Simulation summary

formula & symmetry & system & theory & remark & result \\
\hline
cubic AlAs & - & Li$_{Al}$, charge -2, no free-carrier scattering, 1e20 defects/cm³, 300 K, relaxation-time approximation & HSE06 (partly with r2SCAN force constants) + T-matrix and Boltzmann transport & the same calculation in r2SCAN missed its lab check on dopants that give free carriers; the defect's scattering is probably a little low; the change in the bonds probably reaches beyond the atoms calculated & vibrational frequency below which modes carry 50% of the phonon heat flux 1.6 THz; phonon MFP Λ at κ$_{cum}$/κ$_L$ = 50% 420 nm \\
Ta & #229 & interstitial carbon atom at the 1/2⟨111⟩ screw dislocation, Burgers vector 1/2⟨111⟩, line along ⟨111⟩, one defect per 8.5 Å of line & PBEsol & - & distance between C and its closest neighboring atom in the bulk 2.04 angstrom; net charge on the carbon atom from Löwdin population analysis, in the bulk -0.65 e \\
amorphous InGaZnO4 & - & O atom (bonded to 1 In, 1 Ga and 1 Zn; 2.84 Å from the defect) at an O vacancy (charge 0; the missing O was bonded to 2 In and 1 Ga; nearest metals In at 1.9 Å, In at 1.9 Å, Ga at 3.0 Å, In at 3.1 Å and Ga at 3.5 Å) & r2SCAN & such values missed their lab check; a learned potential made the glass & electric quadrupole coupling constant C_Q of the O-17 nucleus 4.99 MHz; asymmetry parameter η of the electric field gradient tensor 0.13 \\
t-HfO$_2$:Ba (P42/nmc) with 3.12% Ba on the cation sublattice and 1.56% charge-compensating V_O on the O sublattice & - & stress-free, one quasi-random Hf31BaO63 cell & r2SCAN+rVV10 & the tetragonal cell is distorted, and is tetragonal only on average & effective coordination number (ECN) of Ba 8.4; average bond length of Ba 2.626 angstrom; effective coordination number (ECN) of Hf 6.7; average bond length of Hf 2.137 angstrom; effective coordination number (ECN) of O 3.4; average bond length of O 2.141 angstrom \\